Relaxed structures from a DFT study of a Si vacancy near the interface of SiO2 on the polar faces of 4H-SiC (model 3)

They can include metastable forms and reference structures, such as a clean host or a free molecule. Learned potentials proposed many of the starting structures, and made any amorphous part.

A periodic cell (C91H8O62Si118, charge -4), relaxed in r2SCAN:
279
Lattice="11.0972 0 0 -0.4268 11.089 0 -0.2774 0.1456 26.3739" pbc="T T T"
C 4.116 4.5 0.599
C 3.264 7.489 0.577
C 0.028 0.055 0.737
C 8.024 0.792 0.664
C 5.022 1.53 0.689
C 1.953 2.188 0.741
C 10.121 3.015 0.72
C 7.127 3.767 0.671
C 1.144 5.223 0.727
C 6.306 6.711 0.746
C 5.504 9.648 0.661
C 9.29 5.968 0.78
C 0.325 8.177 0.779
C 8.506 8.987 0.812
C 2.407 10.411 0.824
Si 3.71 2.753 1.25
Si 9.764 1.27 1.29
Si 6.727 2.031 1.329
Si 0.719 3.499 1.34
Si 8.844 4.245 1.339
Si 5.846 4.987 1.323
Si 2.852 5.74 1.272
Si 5.01 7.944 1.306
Si 4.178 10.89 1.287
Si -0.113 6.459 1.371
Si 8.023 7.204 1.352
Si 2.019 8.662 1.38
Si 10.224 9.447 1.417
Si 7.171 10.185 1.376
Si 1.621 0.548 1.62
C 9.723 1.277 3.192
C 6.722 2.022 3.193
C 3.718 2.763 3.156
C 0.743 3.496 3.212
C 8.848 4.237 3.209
C 5.852 4.982 3.188
C 2.874 5.731 3.159
C -0.104 6.463 3.234
C 8.01 7.215 3.22
C 5.004 7.946 3.179
C 2.033 8.666 3.249
C 7.162 10.161 3.225
C 4.159 10.889 3.179
C 10.171 9.426 3.276
C 1.609 0.543 3.399
Si 2.453 4.002 3.841
Si 4.573 6.22 3.844
Si 6.294 0.294 3.861
Si 3.341 1.051 3.896
Si 0.304 1.796 3.918
Si 8.431 2.513 3.869
Si 5.436 3.258 3.852
Si 10.563 4.737 3.874
Si 7.57 5.47 3.87
Si 1.602 6.942 3.882
Si 9.718 7.692 3.892
Si 6.718 8.431 3.862
Si 3.739 9.17 3.871
Si 8.871 10.655 3.886
Si 0.762 9.886 3.954
C 6.295 0.285 5.713
C 8.433 2.51 5.735
C 5.443 3.255 5.72
C 2.462 4 5.725
C 10.575 4.739 5.727
C 7.574 5.47 5.735
C 4.576 6.222 5.699
C 6.717 8.423 5.736
C 3.733 9.176 5.748
C 3.326 1.046 5.765
C 0.317 1.787 5.78
C 1.603 6.952 5.756
C 9.713 7.693 5.764
C 0.755 9.902 5.813
C 8.864 10.646 5.76
Si 1.609 0.558 6.415
Si 9.698 1.294 6.403
Si 6.726 2.032 6.437
Si 3.756 2.78 6.388
Si 0.751 3.522 6.402
Si 8.848 4.236 6.447
Si 5.871 4.974 6.436
Si 2.893 5.723 6.389
Si -0.105 6.452 6.406
Si 7.997 7.18 6.388
Si 5.008 7.926 6.385
Si 2.039 8.667 6.417
Si 10.133 9.412 6.422
Si 7.143 10.15 6.388
Si 4.178 10.899 6.4
C 6.69 1.871 8.2
C 3.746 2.771 8.249
C 9.01 4.279 8.21
C 5.751 5.085 8.2
C 1.603 0.552 8.297
C 9.715 1.277 8.258
C 0.785 3.494 8.278
C 2.848 5.724 8.268
C -0.096 6.497 8.284
C 8.01 7.186 8.251
C 5.005 7.963 8.262
C 2.029 8.677 8.296
C 10.142 9.418 8.301
C 7.172 10.113 8.263
C 4.135 10.89 8.27
Si 7.97 0.814 8.843
Si 6.29 6.656 8.846
Si 10.976 0.066 8.919
Si 5.062 1.558 8.851
Si 2.063 2.29 8.906
Si 10.108 3.036 8.856
Si 4.202 4.506 8.861
Si 1.163 5.238 8.896
Si 9.276 5.915 8.86
Si 3.309 7.432 8.904
Si 0.327 8.19 8.933
Si 8.432 8.888 8.907
Si 5.441 9.67 8.87
Si 2.459 10.399 8.907
C 8.003 0.767 10.732
C 6.312 6.718 10.743
C -0.113 0.062 10.837
C 4.996 1.535 10.754
C 2.046 2.285 10.825
C 10.15 2.991 10.753
C 7.164 3.758 10.807
C 4.144 4.492 10.776
C 1.17 5.24 10.809
C 9.316 5.98 10.764
C 3.297 7.433 10.828
C 8.453 8.902 10.831
C 5.441 9.654 10.768
C 2.454 10.402 10.812
C 0.336 8.208 10.863
Si 6.739 2.084 11.231
Si 8.819 4.228 11.258
Si 5.919 4.944 11.255
Si 1.605 0.56 11.421
Si 9.656 1.303 11.396
Si 3.774 2.784 11.432
Si 0.727 3.511 11.391
Si 2.877 5.691 11.445
Si -0.104 6.468 11.438
Si 8.016 7.144 11.405
Si 5.032 7.914 11.369
Si 7.156 10.151 11.366
Si 4.178 10.905 11.371
Si 2.049 8.692 11.475
Si 10.144 9.435 11.491
C 6.715 1.99 13.103
C 8.918 4.26 13.145
C 5.848 4.997 13.134
C 1.606 0.589 13.323
C 9.616 1.301 13.347
C 0.716 3.52 13.294
C 5.025 7.89 13.265
C 7.139 10.112 13.261
C 4.186 10.882 13.275
C 3.792 2.785 13.444
C 2.861 5.682 13.434
C -0.064 6.491 13.378
C 8.025 7.114 13.355
C 2.078 8.719 13.44
C 10.153 9.462 13.477
Si 6.321 0.343 13.757
Si 0.235 1.799 13.824
Si 8.279 2.663 13.85
Si 4.634 6.14 13.841
Si 6.743 8.354 13.823
Si 3.365 1.034 13.895
Si 5.655 3.305 13.881
Si 10.512 4.761 13.865
Si 7.535 5.262 13.871
Si 2.396 3.918 14.019
Si 1.641 6.987 14.015
Si 9.708 7.681 13.995
Si 3.855 9.164 13.951
Si 0.801 9.993 14.049
Si 8.777 10.669 13.975
C 7.165 3.732 15.12
O 6.407 0.498 15.403
O 3.42 0.859 15.538
O 0.106 1.86 15.455
O 10.291 4.861 15.535
O 4.793 5.989 15.488
H 9.702 7.653 15.486
O 6.705 8.261 15.467
O 4.212 9.137 15.614
O 8.463 10.681 15.636
O 2.062 3.65 15.69
O 1.741 7.155 15.688
O 1.01 10.239 15.723
H 7.176 3.724 16.206
Si 7.103 11.08 16.428
Si 1.027 2.65 16.503
Si 5.55 8.747 16.48
Si 2.395 0.175 16.568
Si 10.549 4.878 17.106
Si 4.702 6.072 17.067
Si 1.861 6.75 17.233
O 1.708 1.447 17.346
O 6.314 9.934 17.302
O 7.893 1.183 17.462
O 0.022 3.42 17.53
O 5.227 7.543 17.529
O 0.606 5.861 17.612
O 3.184 5.898 17.56
O 5.507 4.874 17.797
O 2.727 10.545 17.807
O 9.338 5.477 18.033
O 1.82 7.884 18.406
Si 7.591 1.657 18.941
O 7.037 3.175 19.019
Si 5.727 4.109 19.187
Si 9.646 6.266 19.433
O 10.508 7.661 19.446
Si 2.584 10.538 19.406
O 4.473 3.177 19.632
O 6.513 0.687 19.692
Si 0.918 8.23 19.708
O 8.982 1.591 19.779
O 1.161 9.843 19.846
O 3.833 9.621 19.921
O 8.193 6.67 20.01
O 3.071 0.939 20.07
O 5.987 5.218 20.339
O 10.438 5.184 20.369
O 5.901 7.879 20.506
Si 3.849 2.185 20.758
Si 6.784 6.552 20.777
Si 4.785 8.933 21.029
O 1.373 7.634 21.162
Si 6.273 0.606 21.302
Si 9.046 1.684 21.383
O 5.021 1.549 21.683
O 2.917 3.053 21.746
O 5.581 10.162 21.748
O 9.417 3.184 21.812
Si 10.358 4.492 21.823
O 10.117 0.654 22
O 7.596 1.242 21.98
O 3.832 8.109 22.03
O 2.78 5.696 22.083
Si 2.474 7.278 22.298
O 7.111 6.381 22.357
O 0.693 4.129 22.45
Si 2.297 4.252 22.634
O 9.64 5.553 22.783
O 8.733 9.64 23.245
Si 8.247 5.993 23.434
Si 9.491 11.062 23.454
O 2.016 7.611 23.846
O -0.136 11.031 24.109
O 2.713 4.184 24.203
O 8.662 7.286 24.282
O 9.008 0.846 24.444
Si 8.048 8.747 24.419
O 7.756 4.902 24.479
O 6.442 8.623 24.494
O 5.277 4.147 24.595
O 5.959 11.102 24.647
O 7.124 2.432 24.651
O 4.056 6.405 24.733
O 3.963 9.108 24.663
Si 3.917 4.827 25.127
Si 3.163 7.738 25.064
Si 7.578 0.999 25.204
Si 6.747 3.876 25.213
Si 5.381 9.677 25.198
Si 0.814 0.392 25.574
O 1.361 1.965 25.683
O 8.534 9.442 25.776
O 1.736 10.543 25.765
H 4.752 1.662 25.965
H 9.873 3.183 25.996
H 0.809 5.363 26.003
H 6.051 6.849 26.026
H 9.051 6.12 26.067
H 0.048 8.341 26.056

A periodic cell (C91H8O62Si118, charge -3, net moment 1 μB), relaxed in r2SCAN:
279
Lattice="11.0972 0 0 -0.4268 11.089 0 -0.2774 0.1456 26.3739" pbc="T T T"
C 4.116 4.499 0.604
C 3.264 7.488 0.582
C 0.027 0.055 0.743
C 8.023 0.791 0.67
C 5.023 1.529 0.697
C 1.952 2.188 0.749
C 10.12 3.015 0.729
C 7.128 3.766 0.678
C 1.144 5.222 0.736
C 5.503 9.646 0.668
C 9.289 5.966 0.788
C 6.306 6.709 0.754
C 0.324 8.175 0.785
C 8.504 8.984 0.819
C 2.407 10.411 0.83
Si 9.763 1.269 1.293
Si 6.728 2.03 1.331
Si 3.71 2.753 1.252
Si 0.718 3.499 1.345
Si 8.842 4.244 1.344
Si 5.845 4.984 1.325
Si 2.853 5.739 1.275
Si 5.008 7.942 1.308
Si 4.179 10.888 1.289
Si -0.114 6.457 1.376
Si 8.022 7.202 1.357
Si 2.018 8.661 1.38
Si 10.222 9.446 1.418
Si 7.169 10.184 1.379
Si 1.619 0.547 1.623
C 9.721 1.278 3.2
C 6.721 2.022 3.202
C 3.719 2.763 3.163
C 0.741 3.498 3.222
C 8.846 4.236 3.219
C 5.852 4.98 3.196
C 2.875 5.731 3.167
C -0.106 6.46 3.243
C 8.009 7.213 3.228
C 5.003 7.943 3.186
C 7.16 10.161 3.233
C 4.16 10.888 3.187
C 2.032 8.666 3.253
C 10.17 9.426 3.28
C 1.607 0.543 3.404
Si 2.452 4.001 3.841
Si 4.575 6.216 3.848
Si 6.294 0.297 3.866
Si 3.34 1.05 3.896
Si 0.304 1.795 3.918
Si 8.429 2.513 3.875
Si 5.436 3.258 3.857
Si 10.558 4.736 3.881
Si 7.569 5.468 3.876
Si 1.602 6.942 3.881
Si 9.717 7.693 3.892
Si 6.717 8.43 3.862
Si 3.738 9.169 3.869
Si 8.871 10.654 3.886
Si 0.761 9.886 3.953
C 6.295 0.289 5.727
C 5.444 3.255 5.733
C 2.46 4 5.729
C 10.567 4.737 5.745
C 7.572 5.468 5.75
C 4.579 6.218 5.713
C 6.716 8.423 5.739
C 3.732 9.175 5.749
C 3.325 1.046 5.768
C 0.316 1.787 5.784
C 8.431 2.511 5.75
C 1.603 6.952 5.758
C 9.712 7.693 5.768
C 0.755 9.901 5.815
C 8.863 10.646 5.763
Si 1.608 0.557 6.412
Si 9.7 1.292 6.402
Si 6.724 2.031 6.446
Si 3.752 2.779 6.385
Si 0.752 3.52 6.4
Si 5.869 4.973 6.446
Si 2.889 5.723 6.386
Si -0.105 6.455 6.404
Si 7.997 7.183 6.387
Si 5.006 7.928 6.383
Si 2.037 8.667 6.414
Si 10.134 9.412 6.419
Si 7.144 10.148 6.385
Si 4.175 10.897 6.396
Si 8.843 4.235 6.459
C 6.691 1.88 8.229
C 3.742 2.771 8.249
C 8.998 4.277 8.246
C 5.758 5.079 8.231
C 1.602 0.551 8.298
C 9.717 1.276 8.26
C 0.785 3.495 8.279
C 2.846 5.725 8.267
C -0.095 6.499 8.284
C 8.01 7.188 8.252
C 5.003 7.964 8.261
C 2.028 8.677 8.296
C 10.143 9.418 8.303
C 7.172 10.112 8.262
C 4.132 10.888 8.268
Si 7.976 0.802 8.838
Si 5.049 1.55 8.845
Si 6.289 6.67 8.842
Si 10.978 0.064 8.918
Si 2.061 2.287 8.904
Si 10.12 3.029 8.856
Si 4.187 4.506 8.857
Si 1.161 5.239 8.895
Si 9.283 5.93 8.86
Si 3.307 7.434 8.902
Si 0.328 8.193 8.932
Si 8.435 8.89 8.905
Si 5.44 9.672 8.867
Si 2.456 10.398 8.905
C 8.011 0.757 10.726
C 4.986 1.53 10.747
C 6.313 6.732 10.738
C -0.112 0.062 10.838
C 2.048 2.285 10.824
C 10.162 2.985 10.752
C 7.168 3.76 10.82
C 4.131 4.493 10.771
C 1.168 5.241 10.809
C 9.323 5.993 10.762
C 3.297 7.435 10.827
C 8.456 8.902 10.831
C 5.441 9.658 10.765
C 2.452 10.403 10.809
C 0.337 8.212 10.863
Si 6.726 2.028 11.206
Si 8.88 4.246 11.247
Si 5.876 4.987 11.236
Si 1.606 0.56 11.423
Si 9.664 1.296 11.399
Si 3.767 2.782 11.434
Si 0.738 3.511 11.393
Si 2.869 5.698 11.447
Si -0.095 6.478 11.442
Si 8.02 7.153 11.409
Si 5.027 7.924 11.368
Si 7.157 10.143 11.365
Si 4.171 10.9 11.37
Si 2.049 8.696 11.475
Si 10.146 9.436 11.495
C 6.717 1.998 13.06
C 8.917 4.261 13.112
C 5.852 4.997 13.095
C 1.607 0.592 13.322
C 9.616 1.303 13.346
C 0.716 3.521 13.293
C 5.026 7.891 13.261
C 7.14 10.114 13.258
C 4.188 10.886 13.271
C 3.793 2.787 13.443
C 2.864 5.684 13.434
C -0.062 6.493 13.381
C 8.026 7.115 13.356
C 2.079 8.724 13.432
C 10.153 9.464 13.479
Si 6.324 0.346 13.743
Si 0.238 1.8 13.827
Si 8.282 2.662 13.822
Si 7.536 5.267 13.844
Si 4.636 6.143 13.834
Si 6.742 8.357 13.825
Si 3.365 1.033 13.9
Si 5.652 3.306 13.85
Si 10.515 4.763 13.862
Si 3.854 9.167 13.948
Si 2.396 3.921 14.024
Si 1.647 6.995 14.018
Si 9.711 7.685 14.002
Si 8.777 10.669 13.98
Si 0.804 9.996 14.053
C 7.163 3.732 15.084
O 6.431 0.554 15.378
O 3.424 0.857 15.538
O 0.102 1.861 15.454
O 10.243 4.84 15.519
O 4.842 5.957 15.468
H 9.7 7.652 15.49
O 6.705 8.264 15.465
O 4.213 9.143 15.603
O 8.457 10.687 15.634
O 2.058 3.648 15.684
O 1.756 7.181 15.679
O 1.013 10.242 15.72
H 7.17 3.724 16.169
Si 7.098 11.104 16.425
Si 1.024 2.649 16.506
Si 5.546 8.752 16.475
Si 2.399 0.174 16.574
Si 10.533 4.878 17.093
Si 4.714 6.059 17.052
Si 1.866 6.75 17.221
O 1.709 1.449 17.343
O 6.293 9.957 17.278
O 7.89 1.199 17.46
O 0.014 3.424 17.518
O 3.187 5.883 17.512
O 5.221 7.539 17.509
O 0.6 5.864 17.555
O 5.514 4.868 17.792
O 2.729 10.541 17.806
O 9.334 5.481 18.026
O 1.834 7.86 18.412
Si 7.594 1.66 18.949
O 7.038 3.178 19.026
Si 5.726 4.108 19.191
Si 9.643 6.261 19.435
O 10.515 7.649 19.435
Si 2.588 10.533 19.409
O 4.47 3.177 19.626
O 6.517 0.684 19.69
Si 0.923 8.218 19.709
O 8.987 1.59 19.779
O 1.165 9.832 19.836
O 3.838 9.618 19.918
O 8.191 6.667 20.01
O 3.071 0.936 20.065
O 5.979 5.224 20.335
O 10.436 5.174 20.361
O 5.903 7.881 20.506
Si 3.847 2.184 20.756
Si 6.782 6.553 20.781
Si 4.786 8.933 21.033
O 1.372 7.627 21.164
Si 6.274 0.606 21.302
Si 9.05 1.682 21.386
O 5.023 1.551 21.678
O 2.915 3.052 21.745
O 9.421 3.181 21.815
Si 10.359 4.491 21.822
O 5.58 10.163 21.752
O 10.117 0.649 22.004
O 7.597 1.243 21.98
O 3.83 8.112 22.032
O 2.787 5.695 22.086
Si 2.476 7.275 22.301
O 7.108 6.379 22.36
O 0.695 4.135 22.451
Si 2.299 4.251 22.634
O 9.638 5.556 22.774
O 8.734 9.637 23.253
Si 8.248 5.991 23.434
Si 9.491 11.059 23.457
O 2.017 7.607 23.849
O -0.136 11.031 24.114
O 2.715 4.182 24.205
O 8.661 7.281 24.289
Si 8.048 8.743 24.424
O 9.009 0.842 24.451
O 7.763 4.898 24.482
O 6.442 8.62 24.502
O 5.28 4.146 24.602
O 7.124 2.43 24.659
O 4.059 6.404 24.741
O 3.961 9.108 24.67
O 5.958 11.1 24.655
Si 3.917 4.825 25.128
Si 3.163 7.736 25.065
Si 7.579 0.996 25.206
Si 6.751 3.876 25.215
Si 5.38 9.675 25.201
Si 0.813 0.394 25.576
O 1.359 1.967 25.693
O 8.532 9.437 25.784
O 1.736 10.545 25.773
H 4.753 1.662 25.972
H 9.872 3.184 26.005
H 0.809 5.362 26.011
H 6.05 6.847 26.034
H 9.048 6.118 26.075
H 0.045 8.335 26.061

A periodic cell (C91H8O62Si118, charge -2), relaxed in r2SCAN:
279
Lattice="11.0972 0 0 -0.4268 11.089 0 -0.2774 0.1456 26.3739" pbc="T T T"
C 4.108 4.505 0.597
C 3.256 7.494 0.577
C 0.02 0.062 0.745
C 8.017 0.798 0.667
C 5.015 1.535 0.693
C 1.943 2.194 0.746
C 10.112 3.021 0.726
C 7.121 3.773 0.672
C 1.135 5.228 0.732
C 6.298 6.717 0.747
C 5.495 9.655 0.664
C 9.281 5.974 0.785
C 0.316 8.182 0.785
C 8.496 8.992 0.815
C 2.4 10.419 0.834
Si 3.7 2.76 1.239
Si 9.755 1.275 1.286
Si 6.721 2.037 1.319
Si 0.709 3.506 1.339
Si 8.834 4.25 1.331
Si 5.836 4.991 1.309
Si 2.845 5.746 1.262
Si 8.014 7.211 1.345
Si 5 7.951 1.296
Si 4.173 10.895 1.283
Si -0.122 6.464 1.37
Si 2.012 8.667 1.375
Si 10.214 9.454 1.412
Si 7.16 10.193 1.371
Si 1.611 0.554 1.621
C 9.711 1.286 3.202
C 6.713 2.03 3.196
C 3.707 2.769 3.156
C 0.73 3.505 3.223
C 8.838 4.244 3.214
C 5.843 4.989 3.185
C 2.865 5.737 3.159
C -0.114 6.466 3.244
C 8.002 7.224 3.221
C 4.995 7.952 3.179
C 7.151 10.171 3.233
C 4.154 10.896 3.188
C 2.025 8.673 3.252
C 10.161 9.434 3.28
C 1.598 0.551 3.405
Si 5.423 3.264 3.832
Si 2.443 4.008 3.831
Si 4.564 6.227 3.825
Si 6.286 0.307 3.858
Si 3.33 1.056 3.889
Si 0.295 1.802 3.915
Si 8.419 2.522 3.863
Si 10.547 4.743 3.873
Si 7.561 5.482 3.851
Si 1.595 6.949 3.873
Si 9.711 7.702 3.885
Si 6.709 8.439 3.851
Si 3.73 9.176 3.862
Si 0.753 9.893 3.949
Si 8.863 10.662 3.882
C 6.287 0.301 5.733
C 5.426 3.263 5.712
C 2.448 4.005 5.726
C 7.563 5.485 5.728
C 4.566 6.23 5.691
C 6.71 8.434 5.736
C 3.728 9.18 5.747
C 3.316 1.05 5.766
C 0.305 1.793 5.786
C 8.416 2.525 5.753
C 10.555 4.745 5.753
C 1.597 6.955 5.756
C 9.708 7.702 5.766
C 0.749 9.906 5.814
C 8.856 10.656 5.765
Si 1.599 0.56 6.411
Si 9.691 1.3 6.402
Si 6.702 2.05 6.413
Si 3.736 2.781 6.375
Si 0.741 3.524 6.397
Si 8.822 4.255 6.424
Si 5.853 4.988 6.379
Si 2.884 5.727 6.376
Si -0.109 6.466 6.4
Si 7.994 7.2 6.376
Si 5.002 7.933 6.372
Si 2.032 8.672 6.411
Si 10.13 9.421 6.418
Si 7.139 10.157 6.381
Si 4.164 10.9 6.393
C 6.654 1.877 8.225
C 3.723 2.766 8.245
C 9 4.315 8.242
C 5.758 5.079 8.162
C 8.015 7.207 8.248
C 1.594 0.554 8.3
C 9.703 1.289 8.267
C 0.764 3.508 8.278
C 2.863 5.723 8.263
C -0.086 6.499 8.282
C 5.006 7.947 8.257
C 2.03 8.675 8.295
C 10.14 9.425 8.304
C 7.158 10.132 8.261
C 4.133 10.88 8.267
Si 6.31 6.669 8.839
Si 10.975 0.067 8.929
Si 7.98 0.808 8.869
Si 5.009 1.539 8.872
Si 2.043 2.286 8.913
Si 10.114 3.023 8.888
Si 4.19 4.485 8.856
Si 1.17 5.241 8.905
Si 9.292 5.971 8.887
Si 3.309 7.432 8.908
Si 0.33 8.201 8.941
Si 8.435 8.908 8.914
Si 5.438 9.663 8.877
Si 2.449 10.397 8.913
C 8.014 0.75 10.741
C 6.328 6.706 10.729
C -0.109 0.059 10.844
C 4.995 1.521 10.759
C 2.053 2.281 10.827
C 10.169 2.981 10.765
C 7.209 3.72 10.783
C 4.157 4.479 10.763
C 1.181 5.236 10.812
C 9.332 5.984 10.774
C 3.305 7.427 10.826
C 8.46 8.897 10.834
C 5.447 9.644 10.768
C 2.456 10.398 10.812
C 0.343 8.207 10.867
Si 6.741 2.031 11.238
Si 5.915 4.95 11.238
Si 8.876 4.23 11.274
Si 1.611 0.555 11.433
Si 9.669 1.29 11.421
Si 3.775 2.774 11.447
Si 0.747 3.508 11.407
Si 8.028 7.145 11.42
Si 5.038 7.905 11.371
Si 7.161 10.133 11.38
Si 4.177 10.888 11.383
Si 2.888 5.688 11.451
Si -0.083 6.472 11.456
Si 2.057 8.689 11.484
Si 10.152 9.432 11.507
C 6.724 1.982 13.086
C 8.93 4.253 13.133
C 5.872 4.977 13.093
C 1.615 0.584 13.325
C 0.725 3.514 13.298
C 5.039 7.876 13.258
C 7.147 10.103 13.265
C 4.195 10.873 13.276
C 9.623 1.295 13.356
C 3.802 2.778 13.444
C 2.878 5.671 13.43
C -0.05 6.485 13.384
C 8.036 7.106 13.359
C 2.089 8.714 13.433
C 10.162 9.456 13.483
Si 6.33 0.33 13.762
Si 0.247 1.792 13.838
Si 8.29 2.654 13.844
Si 4.652 6.126 13.834
Si 6.751 8.345 13.833
Si 3.373 1.023 13.906
Si 5.663 3.294 13.867
Si 10.527 4.756 13.878
Si 7.548 5.256 13.86
Si 2.405 3.91 14.032
Si 1.66 6.985 14.024
Si 9.721 7.676 14.008
Si 3.865 9.152 13.954
Si 8.784 10.659 13.992
Si 0.814 9.987 14.061
C 7.17 3.726 15.1
O 6.433 0.527 15.393
O 3.434 0.849 15.54
O 0.109 1.858 15.46
O 10.26 4.836 15.528
O 4.857 5.939 15.463
H 9.708 7.643 15.495
O 6.715 8.25 15.467
O 4.227 9.127 15.602
O 8.464 10.676 15.64
O 2.069 3.638 15.685
O 1.767 7.17 15.678
O 1.026 10.235 15.721
H 7.174 3.721 16.185
Si 7.106 11.088 16.441
Si 1.033 2.643 16.515
Si 5.557 8.736 16.484
Si 2.411 0.167 16.581
Si 10.543 4.873 17.106
Si 4.724 6.04 17.051
Si 1.877 6.743 17.226
O 1.72 1.44 17.345
O 6.306 9.936 17.289
O 7.896 1.189 17.465
O 0.024 3.418 17.525
O 3.196 5.869 17.503
O 5.23 7.52 17.507
O 0.612 5.858 17.558
O 5.522 4.85 17.786
O 2.745 10.534 17.807
O 9.341 5.478 18.028
O 1.846 7.856 18.41
Si 7.599 1.654 18.955
O 7.045 3.17 19.028
Si 5.733 4.101 19.194
Si 9.645 6.265 19.436
O 10.521 7.65 19.424
Si 2.594 10.532 19.412
O 4.474 3.174 19.629
O 6.523 0.675 19.694
Si 0.927 8.219 19.703
O 8.994 1.587 19.781
O 1.168 9.832 19.826
O 3.841 9.615 19.924
O 8.193 6.674 20.006
O 3.076 0.935 20.064
O 5.986 5.224 20.33
O 10.436 5.18 20.365
O 5.903 7.88 20.507
Si 3.852 2.181 20.759
Si 6.785 6.554 20.778
Si 4.788 8.93 21.039
O 1.374 7.63 21.159
Si 6.278 0.6 21.306
Si 9.051 1.687 21.387
O 5.027 1.546 21.68
O 2.92 3.048 21.748
O 9.409 3.19 21.814
Si 10.358 4.493 21.823
O 5.582 10.159 21.76
O 10.124 0.662 22.008
O 7.602 1.238 21.984
O 3.833 8.108 22.039
O 2.782 5.693 22.087
Si 2.474 7.275 22.295
O 0.692 4.125 22.448
O 7.114 6.38 22.357
Si 2.295 4.248 22.629
O 9.647 5.559 22.784
O 8.726 9.645 23.252
Si 8.253 5.997 23.431
Si 9.489 11.064 23.453
O 2.011 7.609 23.846
O -0.139 11.026 24.117
O 2.707 4.184 24.204
O 8.658 7.288 24.293
Si 8.044 8.749 24.42
O 9.013 0.847 24.457
O 7.763 4.909 24.486
O 6.438 8.624 24.506
O 5.275 4.151 24.599
O 7.124 2.436 24.656
O 4.057 6.411 24.742
O 3.953 9.117 24.67
O 5.955 11.108 24.653
Si 3.911 4.83 25.116
Si 3.157 7.742 25.054
Si 7.578 1.002 25.198
Si 6.748 3.883 25.203
Si 5.375 9.682 25.192
Si 0.806 0.4 25.572
O 1.346 1.974 25.694
O 8.526 9.446 25.783
O 1.731 10.556 25.779
H 4.747 1.665 25.968
H 9.866 3.188 26.001
H 0.796 5.366 26.008
H 6.043 6.858 26.027
H 9.042 6.127 26.072
H 0.036 8.341 26.062
